With HSE06, we obtain for a neutral Ga vacancy (site 1 of 2) in Ga3AlN4 [Pmm2] (32-atom cell) a mean outward shift of the defect site's first shell of neighbours of 0.179 Å and a largest shift of a host atom of 0.198 Å.
Calculations on WAl5 [P6322] with r2SCAN yield a lattice constant a of 4.868 Å and a lattice constant c of 8.833 Å.
With HSE12s, we obtain for tetragonal YNbO₄ (101) [I4₁/a, tetragonal] (14.0 Å film) (remark: doubtful: it includes the strain energy of another functional's geometry) a surface energy of 1.18 J/m².
With r2SCAN, we obtain for a neutral Fe vacancy in WFeIr₂ [P4/mmm, tetragonal] (32-atom cell, from the pure elements) (remark: doubtful: it includes the strain energy of another functional's geometry) a formation energy of 0.53 eV.